CoAg2Cu in Ama2 / GGA-PBEsol / D(E) averaged from about 0.2 eV below to about 0.2 eV above EF 0.733 states/eV per atom / spin polarisation of the electronic states near the Fermi level -57.55 % / largest local magnetic moment (spin contribution) 1.541 μ_B
NbVO5 in Cm, (010) surface plane, 9.3 Å film / SCAN / IP 7.1 eV
β-AuSe in C2/m, (010) surface, 7.5 Å film / GGA-PBEsol / avg. NN distance rNN 2.485 Å / geometric slab thickness excluding atomic radii 5.310 Å / smallest interatomic separation 2.454 Å
ordered Zr0.75Ti0.25C in Pm-3m / rSCAN / D(E) averaged from about 0.4 eV below to about 0.4 eV above EF 0.142 states/eV per atom